Computed values

MnNi12In3 (space group P4/mmm) / r2SCAN / magnetic moment: 0.5 μB/atom
Ag₂ScAlSe₄ (space group Pmn2₁, orthorhombic) / r²SCAN+rVV10 / Al–Se nearest-neighbor distance: 2.38 angstrom / Sc–Se nearest-neighbor distance: 2.55 angstrom / Ag–Se nearest-neighbor distance: 2.60 angstrom
FeCo₂Al₄ (space group I4/mmm, tetragonal) / r2SCAN / local magnetic moment on Fe: -1.49 μB / local magnetic moment on Co: 0.87 μB
Na₂Tm₂US₆ (space group C2/m, monoclinic) / r2SCAN / mean Bader effective charge QB of Na: 0.87 e / mean Bader effective charge QB of Tm: 1.98 e / mean Bader effective charge QB of U: 2.14 e / mean Bader effective charge QB of S: -1.31 e